Calculated properties

According to HSE06 on r2SCAN geometries, an O atom (bonded to 3 In at 2.06 to 2.13 Å) in am-InGaZnO₄ (non-defective cell, melt-quench realization 7) (remark: such values missed their lab check; a learned potential made the glass; the sign means little, as η is near 1) has a ¹⁷O quadrupolar coupling constant C_Q of 5.08 MHz.